* Ta4CoAl in P4/mcc, neutral Co-on-Al antisite, 24-atom cell: optPBE-vdW near-Fermi-level density of states (DOS, window half-width ≈ 0.4 eV) 0.961 states/eV per atom
* scandium(III) telluride in R-3c, (0001) surface, 9.9-Å-thick slab: PBEsol ionization energy 5.32 eV
* Y₈GaSe₄S₃ in R-3m: MS0 near-Fermi-level density of states (DOS, window half-width ≈ 0.4 eV) 0.340 states/eV per atom
* LaIrPtGa₂ in Cmme, Zn-for-Ga substitution (5-fold site), substitution level 1/12: r²SCAN near-Fermi-level density of states (DOS, window half-width ≈ 0.4 eV) 0.458 states/eV per atom
* Sc₄ZnPt₇ in C2, widely separated impurity pair: r²SCAN (remark: doubtful) pair interaction energy E_int (negative values indicate attraction) 0.248 eV
* L12 YPd₃ in Pm-3m: LDA computed band gap 0.00 eV; vs measured: band gap = 0 eV (a metal, no gap)
* KMo3Te3 in P63/m: r²SCAN density 6.149 g/cm^3, average nearest-neighbour interatomic distance 2.865 Å, cell length c 4.601 Å, average distance d_avg from K to the 12 nearest atoms 3.839 Å; vs measured: a = 9.6, c = 4.6 Å
* HfTaNiSi₂ in C2/m, (010) surface, 3.8-Å-thick slab: SOGGA vacuum work function 4.43 eV
* La₄RuIr in Cmmm, (100) surface, 18.8-Å-thick slab: HISS+SOC (remark: doubtful: it includes the strain energy of another functional's geometry) surface energy per unit area 0.68 J m⁻²
* KZrTe₂ in R3m: r²SCAN length of lattice vector a 4.155 Å, cell length c 25.42 Å
* RhPt₂Zn in I4/mmm, (100) surface, 3.8-Å-thick slab: WC (remark: doubtful: it includes the strain energy of another functional's geometry) surface energy per unit area 2.28 J m⁻²
* SmRu₂Si₂ in I4/mmm: PBEsol+U magnetization M 1.04 μB/atom